Simulation summary

## GaHf2O4 [P21/m]
r2SCAN results
calculated bandgap: 0.00 eV

## AsSe2 [P21]
HSE06 results
calculated bandgap: 1.06 eV